Computed values

Compound & Space group & System & Theory & Result \\
\hline
La8Ag2Al & C2/m & - & HISS & D(E) averaged from about 0.4 eV below to about 0.4 eV above EF 0.778 states/eV per atom \\
Sc₆Ru₅Fe & No. 12 & palladium-for-ruthenium substitution (site 1 of 3), substitution level 1/10 & LDA (VWN) & D(E) averaged from about 0.4 eV below to about 0.4 eV above EF 0.888 states/eV per atom; electron spin polarization in an energy window around EF -34.96 %; total spin magnetic moment of the cell 4.175 Bohr magnetons; maximum spin magnetic moment on a single atom 2.025 Bohr magnetons \\